Computed values

- L12 ScAl3: r2SCAN volume per atom 17 A^3/atom
- F-43m InP(110) on Fd-3m Lu2Ti2O7(110): r2SCAN+rVV10 separation work 0.432 J/m², shortest interatomic distance across the interface 1.65 Å, interface dipole barrier 1.18 eV